Computed values

Within r2SCAN, B₂MnW₂ (space group Immm, #71) is found to have a mean W Bader volume of 13.2 Å^3, a mean Mn Bader volume of 9.4 Å^3 and a mean B Bader volume of 8.4 Å^3.
Within r2SCAN, CoFeP₂Sc (space group I4̄m2, #119) is found to have an Im ε_inter at ħω = 3 eV of 10 and an Im ε_inter at ħω = 5 eV of 10.
BiZnVO5 (space group P21/c) was studied in r2SCAN, where its C46 equals 3.2 GPa.
O₁₀UV₃ (space group P1̄, #2) was studied in r2SCAN+U, where its 2p-projected electron count per O site in the occupied bands equals 4.6 and its barycentre of the filled part of the O 2p band referenced to the valence band edge Ev equals -3.74 eV.
ordered Zr₀.₅Ti₂.₅Ru₂ (space group P4/mmm, #123) was studied in r2SCAN, where its intensity reflection coefficient at 450 nm equals 61 %, its intensity reflection coefficient at 550 nm equals 58 %, its intensity reflection coefficient at 633 nm equals 58 % and its intensity reflection coefficient at 650 nm equals 57 %.
Within r2SCAN, CrFe₃ (space group Fm3̄m, #225) is found to have a saturation magnetisation μ_0M_s of 1.39 T and a spin polarization of the density of states at the Fermi level of 28 %.
Al₂GaSc₂ (space group Amm2, #38) was studied in r2SCAN, where its C11 equals 130 GPa, its C12 equals 58.0 GPa, its C13 equals 52.0 GPa, its C22 equals 168 GPa, its C23 equals 55.2 GPa and its C33 equals 164 GPa.
Within r2SCAN, Al₂Ir₂Si (space group P3̄m1, #164) is found to have an Im ε_inter at ħω = 3 eV of 12 and an Im ε_inter at ħω = 5 eV of 12.
Within r2SCAN+rVV10, Br₆CaCu₂K₂ (space group C2/m, #12) is found to have an avg. Bader charge (K) of 0.87 e, an avg. Bader charge (Ca) of 1.55 e, an avg. Bader charge (Cu) of 0.50 e and an avg. Bader charge (Br) of -0.71 e.
CrCo2Ir (space group P4/mmm) was studied in r2SCAN, where its saturation magnetisation μ_0M_s equals 0.18 T and its spin polarization of the density of states at the Fermi level equals -77 %.
Within r2SCAN+U, CaF₆Mn (space group R3̄, #148) is found to have a conduction-band effective mass of 8.50 m0.
Within r2SCAN+rVV10, CeO₄Rb₅ (space group Cmmm, #65) is found to have an orbital-resolved DOS at EF for Ce 5d (eV⁻¹ per Ce atom) of 0.004, an orbital-resolved DOS at EF for Ce 4f (eV⁻¹ per Ce atom) of 0.015 and an orbital-resolved DOS at EF for O 2p (eV⁻¹ per O atom) of 0.010.
Within r2SCAN, Sc2RuPt (space group Fm-3m) is found to have a volume-normalized absorption cross section of a small nanosphere in water (400–700 nm) of 20 μm²/μm³ and a volume-normalized absorption cross section of a small nanosphere in water (700–1350 nm) of 4.7 μm²/μm³.
Within r2SCAN, AgBaSrZn (space group F4̄3m, #216) is found to have a plasma frequency ωp of 4.20 eV, an rms Fermi velocity ⟨v_F²⟩^(1/2) of 4.82 ×10⁵ m/s and a resistivity–mean free path product (ρλ) of 14.4 ×10⁻¹⁶ Ω m².
Within r2SCAN, GdAmV2O8 (space group I-4m2) is found to have a largest local spin moment inside an integration sphere of 6.88 μ_B.
Within r2SCAN+rVV10, C₄H₄BaO₆ (barium tartrate) (space group P2₁2₁2₁, #19) is found to have a C44 of 21.9 GPa, a C55 of 15.1 GPa and a C66 of 41.5 GPa.
As₄Ca₂Ni₃Zn (space group P4̄m2, #115) was studied in r2SCAN, where its mean Ca Bader volume equals 13.2 Å^3, its mean Ni Bader volume equals 14.2 Å^3, its mean Zn Bader volume equals 13.8 Å^3 and its mean As Bader volume equals 21.4 Å^3.
Within r2SCAN+rVV10, NpRb₃Sr₂Te₆ (space group C2/m, #12) is found to have a VB1–VB2 splitting in the spin channel of the VBM of 0.00 eV.
Within r2SCAN, Ag₁₄AuSn (space group Amm2, #38) is found to have an avg. Bader charge (Ag) of 0.00 e, an avg. Bader charge (Au) of -0.47 e and an avg. Bader charge (Sn) of 0.43 e.
Within HSE06, Ba₅F₂N₄Ti (space group Amm2, #38) is found to have a calculated Eg (direct) of 1.62 eV and a calculated fundamental gap including spin–orbit effects of 1.55 eV.
ordered Rb₀.₂K₀.₈Cl (space group C2/m, #12) was studied in r2SCAN+rVV10, where its mean Rb Bader volume equals 27.9 Å^3, its mean K Bader volume equals 21.5 Å^3 and its mean Cl Bader volume equals 39.4 Å^3.
CaAu4Al2 (space group I4/mmm) was studied in r2SCAN, where its orbital-resolved DOS at EF for Ca 3d (eV⁻¹ per Ca atom) equals 0.29, its orbital-resolved DOS at EF for Au 5d (eV⁻¹ per Au atom) equals 0.068 and its orbital-resolved DOS at EF for Al 3p (eV⁻¹ per Al atom) equals 0.32.
As₂Ba₄Sb (space group I4̄2d, #122) was studied in r2SCAN+rVV10, where its cell volume per atom equals 36.8 Å³/atom.
Co₆La₁₂Sn (space group Im3̄, #204) was studied in r2SCAN, where its logarithmic volume derivative of the magnetic moment equals 3.52 and its hydrostatic bulk modulus equals 38.6 GPa.
As₂FeZr (space group P4/nmm, #129) was studied in r2SCAN, where its mean Zr Bader volume equals 13.9 Å^3, its mean Fe Bader volume equals 12.6 Å^3 and its mean As Bader volume equals 20.5 Å^3.
MgRuSn (space group P4/nmm, #129) was studied in HSE06, where its calculated VBM–CBM gap equals 0.00 eV.
Within r2SCAN shifted to the HSE06 gap, AuCsO₂ (space group Cmcm, #63) is found to have a threshold energy for direct absorption of 1 per micrometer of 4.36 eV, a calculated absorption threshold measured from the band-gap energy of 1.04 eV, a threshold energy for direct absorption of 10 per micrometer of 4.60 eV, a 589 nm absorption coefficient due to k-conserving transitions of 0.00 per μm and a maximum theoretical PV efficiency for a 0.5-micrometer-thick absorber (direct absorption only) of 0.2 %.
Within r2SCAN, GaNiRhV (space group I4̄m2, #119) is found to have a volume-normalized absorption cross section of a small nanosphere in water (400–700 nm) of 8.6 μm²/μm³ and a volume-normalized absorption cross section of a small nanosphere in water (700–1350 nm) of 4.4 μm²/μm³.
Within r2SCAN+rVV10, AsBa₂SbZn (space group P2₁/m, #11) is found to have a heat of formation of -1.09 eV per atom.
Within r2SCAN, CaHf₂Pd₃ (space group P4/mmm, #123) is found to have a plasma frequency ωp of 4.74 eV, an rms Fermi velocity ⟨v_F²⟩^(1/2) of 5.21 ×10⁵ m/s, a resistivity–mean free path product (ρλ) of 12.1 ×10⁻¹⁶ Ω m², a minimum plasma frequency of 3.14 eV, a maximum plasma energy ħω_p of 5.37 eV and an electrical resistivity times electron mean free path (ρ·λ) for transport along the best axis of 9.73 ×10⁻¹⁶ Ω m².
Sb (antimony) (space group Pmma, #51) was studied in r2SCAN+rVV10, where its mean Sb Bader volume equals 29.8 Å^3.
PPt₅Tl (space group P4/mmm, #123) was studied in r2SCAN, where its plasma frequency ωp equals 3.52 eV, its rms Fermi velocity ⟨v_F²⟩^(1/2) equals 6.21 ×10⁵ m/s, its resistivity–mean free path product (ρλ) equals 26.6 ×10⁻¹⁶ Ω m², its minimum plasma frequency equals 3.28 eV, its maximum plasma energy ħω_p equals 3.94 eV and its electrical resistivity times electron mean free path (ρ·λ) for transport along the best axis equals 20.9 ×10⁻¹⁶ Ω m².